Simulation summary

CsKGe2I6 (R3m) by WC (remark: doubtful: it includes the strain energy of another functional's geometry) => energy of mixing from CsGeI3 and KGeI3 in the R3m structure 0.481 meV/atom